low-density amorphous InGaZnO4 (4.75 g/cm³), In atom (bonded to 5 O and 1 H; to 6 O without the defect; 2.11 Å from the defect) at an O vacancy holding one H (charge +1; as H on metal; the missing O was bonded to 2 In and 1 Zn; nearest metals In at 1.7 Å, In at 2.4 Å, Ga at 3.1 Å, Zn at 3.3 Å and In at 3.6 Å); r2SCAN meta-GGA (remark: not checked against measurements; a learned potential made the glass; without the cell's charged background, about 0.2 eV higher per unit of positive charge; with the core hole its sign may differ); ΔEB(In 1s, initial state) with respect to the pristine-film In average 0.33 eV; initial-state indium 1s core-electron binding energy minus that of the same atom without the defect 0.12 eV